First-principles data

At the HSE06+D3(BJ) level, gallium substituting for zinc (GaZn) in CZn (P6_3/mmc) (doped with 6.25% gallium) shows a DOS near EF (about ±0.4 eV) of 0.119 states/eV per atom.